Calculated properties

crystal	space group	case	functional	remark	result
monoclinic ZrO2	P21/c	W on Zr's site, net spin 1 μB at charge +1 and 2 μB at charge 0	r2SCAN	the host also self-traps holes; such energies were too low in their lab check	vertical emission energy if radiative (hole capture at charge 0) 2.02 eV; vertical photoionization energy (hole release from charge +1) 3.71 eV
TiN(100) (clean surface)	-	surface Ti atom (bonded to 5 N, and to Cl of the adsorbate; 0.1 Å below the adsorbate-free surface's top heavy atom; one of 3 alike) beside reacted SiCl4 (split into Cl3Si (on Ti) and Cl (on Ti)), coverage 0.86 per nm²	r2SCAN on r2SCAN+rVV10 geometries	other products may be lower	Bader charge of Ti (ground state) 1.87 e; Bader charge of Ti (with the core hole, counting its charge) 1.49 e; range of the initial-state Ti 2p3/2 shifts over the like atoms (highest less lowest) 0.34 eV
non-crystalline InGaZnO4 formed by cooling at 270 kelvin per picosecond	-	O atom (neighbours Ga at 1.82 Å (which has 3 O), Ga at 1.82 Å (5 O), In at 2.54 Å (6 O); 2.67 Å from the defect) at an O vacancy holding one H (charge -1; as H on metal; the missing O was bonded to 1 In and 2 Ga; nearest metals Ga at 1.7 Å, Ga at 1.8 Å, In at 2.5 Å, Ga at 3.4 Å and Zn at 3.4 Å)	HSE06 on r2SCAN geometries	such values missed their lab check; a learned potential made the glass; metals trap two of the electrons, and in HSE06 such forms are almost never as stable as charge +1; includes a lasting rearrangement of the glass; the sign means little, as η is near 1	quadrupole coupling C_Q of ¹⁷O 4.16 MHz; field-gradient asymmetry η 0.97
interstitial C atom in the subsurface layers of the Co/Si-terminated CoSi(100) slab	-	1.3 C atoms/nm², most stable site 2.15 to 4.3 Å deep	RPBE on rescaled rev-vdW-DF2 geometries	the same calculation in rev-vdW-DF2 missed its lab check on pure metals	energy relative to C on the surface 2.05 eV
bilayer of GaSe-type Ga2SSe (Se-Ga-Ga-S from the bottom) on H-MoTe2 sliding from AbA BaaB to AbA CbbC stacking	-	sites lettered from the bottom, anions in capitals, strained to a common lattice	rev-vdW-DF2	not checked against measurements	lattice constant 3.603 Å; change in the electrostatic potential step (vacuum above minus below) 13.3 mV; switchable 2D polarization (half the magnitude of the change in the vertical dipole per area) 0.059 pC/m
fluorinated α-Al2O3(0001), with 15.3 F per nm²	-	ligand transfer F* + Zn(CH3)2 → CH3* + ZnF(CH3), which hands CH3 to a top Al atom (originally bonded to 3 O and 3 F), 1.37 nm² cell	transition-state theory on rev-vdW-DF2//r2SCAN+rVV10	r2SCAN+rVV10 missed its lab check on barriers; a surface atom is also pulled from its site; the products lie above the transition state	log10 of the rate of crossing the barrier in s⁻¹ (from the gas at 1 Torr, per free site, 150 °C) -16.9; log10 of the rate of crossing the barrier in s⁻¹ (from the gas at 1 Torr, per free site, 250 °C) -13.3; log10 of the rate of crossing the barrier in s⁻¹ (from the gas at 1 Torr, per free site, 350 °C) -10.7; log10 of the rate constant of crossing the barrier in s⁻¹ (from the adsorbed state, 150 °C) -8.4; log10 of the rate constant of crossing the barrier in s⁻¹ (from the adsorbed state, 250 °C) -4.4; log10 of the rate constant of crossing the barrier in s⁻¹ (from the adsorbed state, 350 °C) -1.7
amorphous In-Ga-Zn oxide (In:Ga:Zn = 3:1:1)	-	Ga atom (bonded to 5 O; 2.34 Å from the defect) at an O vacancy holding two H (charge +2; as one H on metal and a hydroxyl; the missing O was bonded to 1 In and 3 Zn; nearest metals In at 2.0 Å, Zn at 2.1 Å, Zn at 2.3 Å, Zn at 2.8 Å and Zn at 3.1 Å)	r2SCAN	such values missed their lab check; a learned potential made the glass	quadrupole coupling C_Q of ⁷¹Ga 13.2 MHz; field-gradient asymmetry η 0.86
amorphous InGaZnO_x (In/Ga/Zn molar ratio 2/3/1)	-	In atom (neighbours O at 2.08, 2.16, 2.20, 2.28 and 2.31 Å; nearest metal Ga at 3.01 Å; 2.01 Å from the defect) at an O vacancy (charge +1; the missing O was bonded to 2 In and 2 Ga; nearest metals Ga at 1.9 Å, In at 2.0 Å, In at 2.6 Å, Ga at 2.7 Å and Zn at 3.0 Å)	r2SCAN	not checked against measurements; a learned potential made the glass; this method's Ga and In couplings were 30 to 70% too small in two measured radicals; the isotropic part lacks core polarization; this form is never the stable one in HSE06	isotropic ¹¹⁵In hyperfine coupling 1334 MHz; principal ¹¹⁵In hyperfine value (smallest in size) 1283 MHz; principal ¹¹⁵In hyperfine value (middle in size) 1287 MHz; principal ¹¹⁵In hyperfine value (largest in size) 1431 MHz
OH-terminated m-HfO2(-111) (terminal OH: 2.3 nm⁻², bridging OH: 2.3 nm⁻²)	-	N atom (in C8H25N4Sn; bonded to 2 C and Sn) of reacted Sn(NMe2)4 (turned into C8H25N4Sn (with H from the slab, on Hf and O)), coverage 0.76 per nm²	PBEsol ΔSCF on r2SCAN+rVV10 geometries	its lab check passed, but had no case like this; other products may be lower	core-level N 1s binding energy (from the vacuum level of the adsorbate-free surface, calibrated to one measured line) 403.24 eV
an extra Mo atom in amorphous SiO2 with one OH group to six Si	-	charge +1, mean over cells	r2SCAN	the glass is a bond-switching model; a saddle is unconfirmed	Bader charge of Mo (at the transition state of migration) 1.47 e; net spin moment (at the transition state of migration) 3 μB; distance from Mo to its nearest atom (at the transition state of migration) 1.75 Å; strain energy of the glass (at the transition state of migration) 5.96 eV
clean Mo(110) surface	-	reaction MoOCl4 → MoCl4* + O* at a full inhibitor layer of butylphosphonic acid (bound by BuPO3H2 → PC4H10O3* + ½ H2; 5.9 per nm²), 1.54 nm² cell	r2SCAN+rVV10	not checked against measurements; its electronic state is in doubt; other bonds change too; the inhibitors move aside, over an unknown barrier; the top may be a constrained point on the way into the layer	transition-state energy (relative to the separated reactants) 6.39 eV; shift of the transition-state energy by the inhibitor (inhibited less uninhibited surface, each at its best site) 12.67 eV
Ga2O3 in the amorphous phase	-	Ga atom (bonded to 4 O; 3.60 Å from the defect) at an O vacancy (charge 0; the missing O was bonded to 3 Ga; nearest metals Ga at 1.5 Å, Ga at 1.6 Å, Ga at 2.5 Å, Ga at 3.3 Å and Ga at 3.3 Å)	LAK on r2SCAN geometries	such values missed their lab check; a learned potential made the glass	quadrupole coupling C_Q of ⁷¹Ga -21.7 MHz